interstitial carbon in the asymmetric Σ17 (1 -5 5)/(-7 -1 1) boundary with 61.9° misorientation in fluorite-structured CoSi2, MLIP stability rank 56/107 (rank 1 most stable), solute coverage 0.99 atoms/nm² by r²SCAN (remark: not checked against measurements; may depend on the cell's size) => segregation energy E_seg referenced to the lowest-energy site in bulk CoSi2 (negative = favorable) 0.42 eV